Simulation summary

* a-In₂O₃, In atom (bonded to 6 O; to 5 O without the defect; 3.42 Å from the defect) at interstitial H (charge -1; as H on metal; nearest metals In at 1.7 Å, In at 2.0 Å, In at 3.0 Å, In at 3.1 Å and In at 3.1 Å): r²SCAN (remark: not checked against measurements; a learned potential made the glass; usually not the lowest form at this charge; includes a lasting rearrangement of the glass; without the cell's charged background, about 0.2 eV higher per unit of positive charge; with the core hole its sign may differ) initial-state In 1s binding-energy shift (relative to its element's mean in the defect-free film) -0.38 eV, initial-state In 1s binding-energy shift (relative to the same atom without the defect) -0.37 eV
* reaction NH2* + NH* → NH3* + N* on Mo/N-terminated β-Mo2N(001): harmonic transition-state theory on optB88-vdW//rev-vdW-DF2 (remark: the same calculation in rev-vdW-DF2 missed its lab check on barriers) log10 of the forward rate constant in s⁻¹ (200 °C, per site at unit coverages) 2.9, log10 of the forward rate constant in s⁻¹ (300 °C, per site at unit coverages) 4.7, log10 of the forward rate constant in s⁻¹ (400 °C, per site at unit coverages) 6.0
* gaseous Nb(OH)2⁺, triplet, cation of: dihydroxoniobium: ωB97X-D3(BJ) Nb-O distance (center to ligand) 1.850 Å, O-Nb-O angle 179 degrees
* c-BN, As substitutional on B (As_B), defect charge of +2: HSE (remark: from a small supercell, whose images affect the defect strongly) distance from As to N (the 4 nearest N) 1.73 Å, stretching force constant between As and N (the 4 nearest N) 28.7 eV/Å²
* polar orthorhombic HfO₂ (Pca2₁), Zr substitutional on Hf (Zr_Hf), lowest-energy structure taken separately for each charge: r²SCAN (remark: the supercell may bias an open shell's anisotropy; not checked against measurements) lowest principal value of the elastic dipole (positive if it expands the crystal) (charge -1, Fermi level at the valence band top) 1.8 eV, middle principal value of the elastic dipole (positive if it expands the crystal) (charge -1, Fermi level at the valence band top) 5.7 eV, highest principal value of the elastic dipole (positive if it expands the crystal) (charge -1, Fermi level at the valence band top) 8.2 eV
* amorphous oxide with a metal composition of In:Ga:Zn = 2:1:2, O atom (bonded to 2 In, 1 Ga and 1 Zn; 3.00 Å from the defect) at interstitial H (charge +1; as a hydroxyl; nearest metals In at 2.6 Å, Zn at 2.7 Å, In at 2.7 Å, In at 2.7 Å and In at 2.8 Å): HSE06 on r2SCAN geometries (remark: such values missed their lab check; a learned potential made the glass) quadrupole coupling C_Q of ¹⁷O -1.83 MHz
* beta-Si₃N₄, Re substitutional on Si (Re_Si), total magnetic moment 1 μB for q = +2 and 2 μB for q = +1: HSE (remark: such values missed their lab check) emission width at 0 K (electron capture at charge +2) 0.50 eV
* amorphous gallium zinc oxide with an atomic Ga:Zn ratio of 2:1, O atom (bonded to 2 Ga and 1 Zn; 3.87 Å from the defect) at an O vacancy holding one H (charge -1; as H on metal; the missing O was bonded to 3 Ga; nearest metals Ga at 1.4 Å, Ga at 1.6 Å, Ga at 2.2 Å, Ga at 3.4 Å and Zn at 3.4 Å): r²SCAN (remark: not checked against measurements; a learned potential made the glass; metals trap two of the electrons, and in HSE06 such forms are almost never as stable as charge +1; without the cell's charged background, about 0.2 eV higher per unit of positive charge; with the core hole its sign may differ) initial-state O 1s binding-energy shift (relative to its element's mean in the defect-free film) -0.05 eV, initial-state O 1s binding-energy shift (relative to the same atom without the defect) -0.17 eV